Compound	Space group	Functional	Density [g/cm³]	Mean distance to the nearest neighbour [Å]	Lattice constant a [Å]	Lattice constant b [Å]	Lattice constant c [Å]	Mean distance from the Se site to its first shell of neighbours [Å]
BaBiCuSe3	Cmcm	DFT (r2SCAN)	6.652	2.703	4.247	13.93	10.92	2.651